Formula  Space group  Case  Method  Remark  Result
GaAlB<sub>2</sub>P<sub>4</sub>  Cm  neutral B monovacancy (V<sub>B</sub>) (site 1 of 2), 32 atoms/cell  PBEsol  doubtful  M<sub>tot</sub> per cell 0.428 μ_B; maximum site-projected spin moment 0.086 μ_B
Fe<sub>2</sub>ZnAl  P4/mmm  neutral antisite Zn on the Fe sublattice (Zn<sub>Fe</sub>), 32 atoms/cell  r2SCAN  doubtful  M<sub>tot</sub> per cell 36.24 μ_B
Mn3Al8CdSi  Cm  far pair  r2SCAN+rVV10  doubtful: the moment doesn't fit the electron count, so bands are partly filled on this k-mesh  M<sub>tot</sub> per cell 10.58 μ_B; maximum site-projected spin moment 2.154 μ_B
argutite (GeO<sub>2</sub>)  -  Ru incorporated on the Ge sublattice (Ru<sub>Ge</sub>), sublattice concentration 1/8  r2SCAN+D3(BJ)  -  M<sub>tot</sub> per cell 2 μ_B; maximum site-projected spin moment 1.241 μ_B
Rb<sub>2</sub>AsOF<sub>5</sub>  I4mm  neutral Rb monovacancy (V<sub>Rb</sub>), 36 atoms/cell  r2SCAN+D3(BJ)-ATM  -  M<sub>tot</sub> per cell 1 μ_B; maximum site-projected spin moment 0.269 μ_B
Fr<sub>2</sub>SiCl<sub>6</sub>  Fm-3m  neutral Cl monovacancy (V<sub>Cl</sub>), 36 atoms/cell  PBEsol  -  M<sub>tot</sub> per cell 1 μ_B; maximum site-projected spin moment 0.275 μ_B
AgIn5S4Se4  P-42m  Zn substituting for In (next to 2 S and 2 Se), 1 in 10  r2SCAN+D3(BJ)-ATM  doubtful: the moment doesn't fit the electron count, so bands are partly filled on this k-mesh  M<sub>tot</sub> per cell 0.649 μ_B; maximum site-projected spin moment 0.083 μ_B
Sc2CrH6  Fm-3m  V substituting for Cr, 1 in 4  r2SCAN+rVV10  -  M<sub>tot</sub> per cell 1 μ_B; maximum site-projected spin moment 0.623 μ_B